{"formula": "C substituting for O, with H added, near the a-Al2O3/a-InGa3Zn2O8 interface", "case": "1.8 Å into the amorphous InGa3Zn2O8 from interface 1", "xc": "HISS", "remark": "one site in one model; shallow levels aren't counted; the passivant doesn't stay bonded at the defect; includes a wider rearrangement of the stack", "equilibrium trap charge state with EF at Ev of a-InGa3Zn2O8 [e]": 7, "stable charge state with the Fermi level at the conduction band minimum of a-InGa3Zn2O8 [e]": -1}